Computed values

BH3 on Mo(110) with 6.2 preadsorbed Br atoms per nm², surface cell area 1.12 nm² / rev-vdW-DF2 / minimum adsorbate–surface B–Mo distance 2.28 angstrom / minimum adsorbate–surface H–Mo distance 1.89 angstrom / length of the longest B-H bond within the adsorbed species 1.30 angstrom